Calculated properties

Compound	Space group	Method	Result
La$_3$Ir$_4$Zn$_7$	#12	DFT-r2SCAN	nearest-neighbour bond length d(Ir–Zn) 2.46 angstrom; minimum Zn–Zn interatomic distance 2.65 angstrom; nearest-neighbour bond length d(La–Ir) 2.88 angstrom
ZrRhPdPt	#47	DFT-r2SCAN	nearest-neighbour bond length d(Pd–Pt) 2.79 angstrom; nearest-neighbour bond length d(Zr–Rh) 2.79 angstrom
Ga(PHS$_3$)(SH)	#1	r²SCAN+rVV10	nearest-neighbour bond length d(H–S) 1.35 angstrom; nearest-neighbour bond length d(P–S) 2.10 angstrom; nearest-neighbour bond length d(Ga–S) 2.23 angstrom
K4MgF5	I4/m	DFT-r2SCAN	nearest-neighbour bond length d(Mg–F) 1.99 angstrom; nearest-neighbour bond length d(K–F) 2.70 angstrom